Computed values

one-shot HSE06 on r2SCAN+rVV10 orbitals and geometries run on freestanding (101)-oriented rutile TiO2 (P42/mnm) film 6 cation layers thick, without adsorbed species (remark: not checked against measurements; these methods wrongly put other TiO2 phases below rutile) finished: total energy minus that of the bulk rutile (P42/mnm) phase = 287.0 meV per cation
RPBE//rev-vdW-DF2 run on reaction Ti(N(CH3)2)2(NH)Cl2* → Ti(N(CH3)2)2(HCl)NCl* on N/Ti-terminated TiN(100) finished: activation energy (Ea) relative to the adsorbed reactant state = 1.72 eV
RPBE//r2SCAN+rVV10 run on hydroxylated wurtzite ZnO(0001), with 5.6 bridging OH per nm², reaction O-H* + AlCl3 → O-AlCl2* + HCl (first ligand exchange), 1.08 nm² cell (remark: not checked against measurements; a more strongly bound state lies off this path; the polar slab has an unscreened field) finished: adsorption energy before reaction, E(adsorbed) − E(separated) = -2.17 eV
B3LYP-D4/C-PCM run on first transition state in the aqueous cleavage of the Si-N bond of Si(NH2)2F-NHSiH3 (a cluster model of silicon nitride) by H2O2 (keeping its O-O bond), 3 further explicit waters, etchant at 1 mol/L, associative path; at this point: Si-O forms finished: internuclear distance of the scissile Si–N bond to the leaving group = 1.713 angstrom, modulus of the imaginary frequency ωi = 73 cm-1, forming Si–O bond distance = 2.449 angstrom, angle between the incoming and leaving groups at the reaction center = 82 deg
r²SCAN run on amorphous In-Ga-O with In:Ga = 2:1, O atom (bonded to 2 In and 1 Ga at 1.85 to 2.25 Å), sample 2, generated by quenching, no defect introduced (remark: such values missed their lab check; a learned potential made the glass) finished: C_Q (e²qQ/h) of ¹⁷O = -2.42 MHz, EFG asymmetry parameter η = 0.84
HSE06-D3(BJ)//r2SCAN+rVV10 run on Si(100)-(2×1), with one H on each dimer atom, etch step (*Si)2(*SiH)SiH + H2O2(g) → (*Si)2SiH(OH) + *SiH(OH) (H2O2 breaking the Si-Si dimer bond), 1.18 nm² cell (remark: not checked against measurements) finished: E_ads of the reactant prior to reaction (more negative = stronger binding) = -0.21 eV, lowest reaction energy found among the sites, separated reactants to product = -5.14 eV
HSE06 on r2SCAN geometries run on InGaZnO4 in the amorphous phase, O atom (bonded to 1 In and 2 Zn at 1.90 to 2.05 Å), sample 3, generated by quenching, no defect introduced (remark: such values missed their lab check; a learned potential made the glass) finished: C_Q (e²qQ/h) of ¹⁷O = 5.23 MHz
r2SCAN+rVV10 run on one Li atom on free-standing monolayer 1T-HfSe2 with one Se vacancy in the upper face (remark: this method missed its lab check; may not be converged) finished: saddle-point energy for permeation relative to the free atom = -0.68 eV, transition-state energy for passing through the sheet, relative to bulk Li = 0.94 eV, saddle-point energy for permeation through the sheet, relative to an adatom on the pristine sheet = 2.01 eV
harmonic transition-state theory on RPBE//rev-vdW-DF2 run on CH4* dissociation to CH3* + H* at the (321) surface of molybdenum (remark: the reactant is unbound in this method, so this means little) finished: log10 kf(200 °C) in s⁻¹ = 5.9, log10 kf(300 °C) in s⁻¹ = 6.9, log10 kf(400 °C) in s⁻¹ = 7.6
HSE06 ΔSCF on r2SCAN+rVV10 geometries run on α-cristobalite SiO2(101) surface with 4.9 single silanol groups per nm², N atom (in C8H21HfN2O2; bonded to 2 C and Hf; one of 2 alike) of the adsorbed product of the step O-Hf(NEtMe)3* + glycol → O-Hf(NEtMe)2(OCH2CH2OH)* + HNEtMe (earlier: Hf(NEtMe)4 binds at O-H and loses NEtMe as HNEtMe), at a coverage of 0.61/nm² (remark: its lab check passed, but had no case like this; the product may have lower forms) finished: N 1s binding energy (referenced to the vacuum level of the adsorbate-free surface, calibrated to one measured line) = 403.05 eV
RPBE run on Al in Fm-3m, under (110)[1-10] shear, all other stress components relaxed (remark: the same calculation in r2SCAN missed its lab check; in r2SCAN an instability sets in before the peak) finished: ideal shear strength (ISS) taken as the first peak in true stress = 5.00 GPa
HSE06 run on monoclinic HfO2, Ru interstitial, charge -1, spin 1/2, about C1 symmetry, nucleus: Ru with 4 O at 2.04 to 2.28 Å and 5 Hf at 2.59 to 2.76 Å, part of the defect and with the most spin (remark: this charge is never the stable one) finished: Voronoi spin population of the atom = 0.847 electrons, site-projected net spin of s character (PAW sphere) = 0.018 electrons, local p-channel spin population (PAW-sphere projection) = 0.004 electrons, Nd↑ − Nd↓ in the atom's PAW sphere = 0.732 electrons